Computed values

HSE06 ΔSCF on r2SCAN geometries run on beta-silicon nitride [P6_3/m], C_Si–P_Si pair, charge -1, atom: C with 3 N at 1.51 to 1.53 Å and 1 Si at 1.95 Å, part of the defect (remark: such values missed their lab check) finished: C 1s XPS chemical shift vs. C on the Si site (q = 0) = -4.20 eV
r2SCAN+rVV10//rev-vdW-DF2 run on *COOH → *CO2 + *H over W(110) (remark: not checked against measurements) finished: ΔE of reaction with adsorbates at infinite separation = -0.95 eV
ωB97M-V//ωB97X-D3(BJ) run on gas-phase reaction Ru(C2H5)Cp(CO) + SiH3OH → RuH(OSiH3)(C2H5)Cp(CO), second reactant: a molecular model of a lone silanol, in its smallest model; surface modeled: silica (remark: not checked against measurements; a species has a lower, rearranged form) finished: ΔrH(298 K) = 40.8 kJ/mol, Gibbs free energy of reaction at 100 °C and 1 bar = 107.3 kJ/mol, Gibbs free energy of reaction at 200 °C and 1 bar = 125.5 kJ/mol, Gibbs free energy of reaction at 300 °C and 1 bar = 143.8 kJ/mol, Gibbs free energy of reaction at 400 °C and 1 bar = 161.9 kJ/mol
ωB97X-D3(BJ) run on gaseous WO2Br, name: bromodioxotungsten finished: zero-point energy correction = 0.183 eV
LAK on r2SCAN+rVV10 geometries run on 2H-stacked MoTe2 (P63/mmc) in which phosphorus substitutes for 2.08% of the tellurium atoms (impurity density 5.4×10²⁰ cm⁻³), layered bulk, neutral dopants in a periodic supercell, undoped r2SCAN+rVV10 lattice parameters, without SOC (remark: not checked against measurements; its carriers are neither clearly free nor bound) finished: mag. moment/dopant = 0.97 μ_B, local magnetic moment of P = 0.15 μ_B, moment carried by the atoms neighbouring phosphorus = 0.26 μ_B
PBE0-D3(BJ)//ωB97X-D3(BJ) run on the gas-phase dissociative electron attachment e⁻ + Mo(NtBu)2(NH2) → Mo(NtBu)(NH2) + NtBu⁻ (remark: not checked against measurements) finished: 0 K thermochemical threshold energy = 4.38 eV
RPBE run on pseudomorphic Zn film on W(100) (remark: the same calculation in r2SCAN+rVV10 missed its lab check on wetting) finished: energy change per atom on transferring metal from its unstrained bulk to monolayer 1 (negative when it wets) = -1.30 eV, layer-resolved formation energy per atom, ML 2, relative to unstrained bulk metal = 0.09 eV, layer-resolved formation energy per atom, ML 3, relative to unstrained bulk metal = 0.10 eV, surface energy change Δγ at 1 ML, with the film metal referenced to its bulk = -2.04 J/m2, per-atom atomization energy of the first adsorbed monolayer, to free atoms and the bare substrate = 2.04 eV, subsurface burial energy of the first monolayer, per atom (negative if burial is favored) = 2.45 eV
ωB97M-V/C-PCM//B3LYP-D4 with no outer waters and a literature proton hydration energy run on aqueous equilibrium [GeCl(OH)3] + Cl⁻ + H⁺ ⇌ [GeCl2(OH)2(H2O)] (remark: not checked against measurements, and ωB97M-V/SMD's mean absolute error on binding constants is 8.1 log units) finished: log Keq at 25 °C = -4.6